First-principles data

crystal	symmetry	case	theory	remark	result
Cr2FeSe4 (110) surface	C2/m	13.6 Å thick layer	r²SCAN	doubtful: it includes the strain energy of another functional's geometry	specific surface energy 0.62 J m⁻²
Al4Ni2Ru3Nb	Amm2	neutral point defect V_Al (next to 6 Al, 2 Ni and 6 Ru), 40-atom supercell	HSE06	-	density of states N(E) averaged over approximately EF ± 0.4 eV 0.296 states/eV per atom